DFT results

Task: estimate the r2SCAN+rVV10//rev-vdW-DF2 result for the (10$\bar{1}$1) surface plane of WAl$_{5}$ in #182 (outer planes as cut: W/Al/W/Al at depths of 0.0/0.3/0.6/0.9 Å) (remark: not checked against measurements).
Answer: work function Φ 4.0 eV

Task: estimate the rev-vdW-DF2 result for CH$_{3}$N* on Si/Ti-terminated Ti$_{5}$Si$_{3}$(0001) (remark: the program warned about an electronic state).
Answer: ΔΦ upon adsorption (1 adsorbate per 1.44 nm²) -0.32 eV and highest harmonic vibrational frequency of the adsorbate 2980 cm⁻¹

Q: What does r2SCAN+rVV10 give for the reaction Br* + H* → HBr(g) (recombinative desorption) at two neighbouring top atoms (Ge-Br and Ge-H) on otherwise hydrogen-covered silicon (111) surface (lateral cell area of 1.15 nm²) (remark: not checked against measurements)?
A: The ΔE$_{rxn}$ (separated products) is 2.67 eV, the energy of reaction to the adsorbed products (desorption not included) is 2.38 eV and the energy cost of desorbing the gaseous product from the surface is 0.29 eV.

Task: estimate the PBEsol + transition-state theory with r2SCAN vibrations result for Vac$_{\mathrm{Ti}}$ in TiSi (titanium monosilicide) in #62 (remark: the same calculation in r2SCAN missed its lab check on diffusion in compounds).
Answer: log10 of the defect diffusion coefficient along the b axis in cm²/s at 300 °C -28.2

Q: What does optB88-vdW//rev-vdW-DF2 give for Al(CH$_{3}$O)(CH$_{3}$)$_{2}$(a) → Al(CH$_{3}$O)(CH$_{3}$)(a) + CH$_{3}$(a) at the Al-terminated Al$_{3}$Ta(110) surface (remark: the same calculation in rev-vdW-DF2 missed its lab check; only an estimate, as no saddle converged; the top lies below the separated reactants or products)?
A: The forward barrier E$_{a}$,fwd, referenced to the adsorbed reactant is 0.08 eV and the transition-state energy referenced to the vapour-phase reactant is -1.91 eV.

Q: What does r2SCAN+rVV10 give for one Ta atom on suspended single-layer 1H-MoS$_{2}$ with a pair of neighbouring V_S in the upper face (adsorbed from above) (remark: this method missed its lab check)?
A: The z coordinate relative to the sheet's mid-plane is 1.86 Å.

Task: estimate the transition-state theory on r2SCAN+rVV10 result for RuO4 adsorbed on a full inhibitor layer of butanethiol (bound by BuSH → C4H9S* + ½ H2; 5.7 per nm²) on Ru(0001) (clean surface) (1.57 nm² slab cell, gas phase at 10 Pa) (remark: not checked against measurements; each molecule is taken to wait as the bound ion; it binds more strongly between the inhibitors; the adsorbed precursor is ionized, so this holds only at about one per cell; with estimated vibrations).
Answer: log10 of the equilibrium fractional coverage of the molecular (non-dissociated) precursor state at 250 °C, ignoring its reactions -0.5

Q: What does PBE0-D4//rev-vdW-DF2 give for solid Ti(C5Me5)(C3H3N2)3 (C3H3N2 has SMILES c1cn[n-]c1) (molecular crystal, space group C2/c, 4 formula units per primitive cell) (remark: the same calculation in rev-vdW-DF2 missed its lab check on differences between like compounds)?
A: The sublimation energy excluding zero-point and thermal contributions is 127.5 kJ mol⁻¹, the approximate solid-to-gas enthalpy change at 298 K (static energy change − 2RT) is 122.6 kJ mol⁻¹ and the dispersion component (D4) of the static energy of sublimation is 135.8 kJ mol⁻¹.